Compound	Case	Method	Remark	Result
reaction of adsorbed NH$_{3}$ with adsorbed O to give adsorbed NH$_{2}$ and adsorbed OH on Mo(110) pre-covered with 8.0 O atoms per nm²	1.12 nm² surface supercell	rev-vdW-DF2	this method missed its lab check on clean surfaces' barriers	E$_{TS}$ − E$_{IS}$, with the reactants adsorbed separately as the initial state 1.04 eV; E$_{a}$,rev (from separately adsorbed products) 0.75 eV; E$_{TS}$(covered) − E$_{TS}$(clean), both relative to the gas phase 0.53 eV
CH$_{2}$C(O)NC* + O* → CHC(O)NC* + OH* on Ru(10$\bar{1}$5)	-	optB88-vdW//rev-vdW-DF2	the same calculation in rev-vdW-DF2 missed its lab check	E$_{TS}$ − E$_{IS}$, with the reactants adsorbed separately as the initial state 1.60 eV
adsorbate reaction H$_{2}$* + F* ⟶ HF* + H* on the (111) surface of rhodium	-	RPBE//rev-vdW-DF2	-	E$_{TS}$ − E$_{IS}$, with the reactants adsorbed separately as the initial state 0.12 eV